First-principles data

| compound | space group | method | result |
|---|---|---|---|
| TiV5GaAl | Cmmm, #65 | DFT (r2SCAN) | computed band gap 0.00 eV |
| Cr2(CO3)3 | P-3c1, #165 | r²SCAN+U+rVV10 | density 3.46 g/cm³ |
| Li5Mn2P3O6 | P2, #3 | hybrid DFT (HSE06) | net magnetic moment 0.00 μB per atom |
| Na9Li4Fe3Zr3Ti5O27 | P3, #143 | hybrid DFT (HSE06) | computed least direct gap 3.33 eV |